Calculated properties

AlZnPSe in No. 26, start: r²SCAN
functional: G0W0 from r2SCAN
least direct gap by G0W0 from r2SCAN: 3.63 eV
excess of the least direct gap over the band gap by G0W0 from r2SCAN: 0.11 eV

MnZnTe2 in No. 129
functional: r2SCAN+rVV10
formation energy: -0.48 eV/atom

Ni3PbO6 in No. 162
functional: r2SCAN+U
formation energy: -0.97 eV/atom

YBeScO4 in Pnma
functional: r2SCAN
formation energy: -3.56 eV/atom

CdTl2Br4 in No. 4
functional: r2SCAN+rVV10
shear modulus: 5 GPa
Young's modulus: 13 GPa

AuBa2O2Cl in No. 166
functional: r2SCAN+rVV10
density: 5.85 g/cm³
energy above competing phases: 6 meV/atom
cohesive energy: 4.86 eV/atom

VCrN2 in No. 187
functional: PBE
bulk modulus: 343 GPa

Zn2CaN2 in No. 164
functional: r2SCAN
density: 5.39 g/cm³
energy above competing phases: -95 meV/atom
cohesive energy: 3.47 eV/atom

ZrTa2ReOs2 in P4/mmm, compare: mixture
functional: RPBE against the same mixture
energy in RPBE above the mixture of its competing phases: 25 meV per atom

CaFeSn in P4/nmm
functional: r2SCAN
density: 5.02 g/cm³
energy above competing phases: 202 meV/atom
cohesive energy: 3.63 eV/atom
states at Fermi level: 0.02 per eV per atom

Li2CdSi in P63/mmc
functional: r2SCAN
density: 3.60 g/cm³
energy above competing phases: -9 meV/atom
cohesive energy: 2.47 eV/atom
states at Fermi level: 0.08 per eV per atom

Mn2O4H in No. 7
functional: r2SCAN+U
bulk modulus: 176 GPa